Computed values

Within r2SCAN+rVV10, the (0001) surface of CaAl2Si2-type BaCd2As2 [P-3m1] (ending in Cd over As) is found to have a mean of the two principal surface stresses (tension positive) of 0.4 N/m. a (10-1)-oriented NaO₅PTe surface [P-1] (Na-terminated, with O beneath) was studied in r2SCAN, where its mean of the two principal surface stresses (tension positive) equals -0.4 N/m. Within r2SCAN, a (101)-oriented N₄TaTi₄ surface [I4/m] (Ti-terminated, with N and Ti beneath) is found to have a mean of the two principal surface stresses (tension positive) of -0.1 N/m. Within r2SCAN, a (001)-oriented NpSi surface [Cmcm] (Si-terminated, with 2 Np beneath) is found to have a mean of the two principal surface stresses (tension positive) of 1.1 N/m. Within r2SCAN, a (101)-oriented NbO₅V surface [P4/nmm] (O-terminated, with O and O beneath) is found to have a mean of the two principal surface stresses (tension positive) of 1.2 N/m. a (310)-oriented beta-PtTi surface (PtTi-terminated, with PtTi beneath) was studied in r2SCAN, where its mean of the two principal surface stresses (tension positive) equals 1.2 N/m. a (110)-oriented gamma-CoO₆V₂ surface (O-terminated, with a half layer of O, O, V and V₂O₂ beneath) was studied in r2SCAN+U, where its mean of the two principal surface stresses (tension positive) equals 1.3 N/m. a (100)-oriented Au₄La₃Zn₄ surface [Immm] (Au4La3Zn4-terminated, with Au4La3Zn4 beneath) was studied in r2SCAN, where its mean of the two principal surface stresses (tension positive) equals 0.7 N/m.